Simulation summary

| Compound | Symmetry | Case | Functional | Remark | Result |
|---|---|---|---|---|---|
| orthorhombic ZnGa2SnN4 | Pmm2 | vanadium at the Sn position, on 1 of 4 sublattice sites | HSE | doubtful | calculated largest gap near EF 1.328 eV |
| tetragonal BaPt2Ga2 | P4/nmm | - | GGA-PBEsol | - | atomic volume 20.5 A^3/atom |
| monoclinic K3InP2 | C2/c | As at the P position (AsP), on 1 of 8 sublattice sites | r2SCAN+D4 | - | calculated largest gap near EF 1.231 eV; calculated HOMO-LUMO gap 1.231 eV |
| Pd2TeSeO6 | Cm | - | rVV10 | - | shear modulus (VRH average) 18.32 GPa; aggregate Young's modulus Y (VRH) 46.60 GPa; maximum zone-centre vibrational frequency of the computational cell 712.3 cm⁻¹; Voigt-Reuss-Hill Poisson ratio ν_VRH 0.272 |
| Ra2AuO3 | Immm | (001) surface, 13.4 Å film | MGGAC | - | electronic density of states near the Fermi level (within about 0.2 eV) 0.073 states/eV per atom |
| tetragonal Mn2Fe3Ni3 | P4mm | Pd at the Ni position (PdNi) (next to 4 Fe, 4 Mn and 4 Ni), on 1 of 12 sublattice sites | GGA-PBEsol | doubtful | electronic density of states near the Fermi level (within about 0.4 eV) 1.044 states/eV per atom; spin polarization near the Fermi level 33.61 %; net spin magnetic moment per cell 4.616 Bohr magnetons; maximum atom-resolved spin moment 2.883 Bohr magnetons |
| orthorhombic CdZn2S3(100) surface | Imm2 | slab thickness = 7.7 Å | GGA-PBEsol | - | IP 6.03 eV |
| Ga4Si2TeSe | I-4 | - | MS-PBEl | - | E_form -0.14 eV atom⁻¹ |